DFT results

When (1-ethyl-1,4-cyclohexadiene)(ethylbenzene)ruthenium adsorbed on a full inhibitor layer of acetylacetone (enol) (bound by Hacac → C5H7O2* + ½ H2; 3.4 per nm²), less one molecule per cell, on TiN(100) (clean surface) (supercell area of 1.78 nm²) is calculated with r2SCAN+rVV10 (remark: not checked against measurements; its electronic state is in doubt), the molecular E_ads, negative for exothermic adsorption is -0.71 eV.
When CH3C_ads → CH2C_ads + H_ads on aluminum-terminated Al3Ti(110) is calculated with harmonic transition-state theory on RPBE//rev-vdW-DF2, the log10(k_f/s⁻¹) at 200 °C is 4.9, the log10(k_f/s⁻¹) at 300 °C is 6.2, the log10(k_f/s⁻¹) at 400 °C is 7.2 and the log10 of the reverse rate coefficient in s⁻¹ per surface site at 300 °C, for unit coverages of the reacting species is 9.4.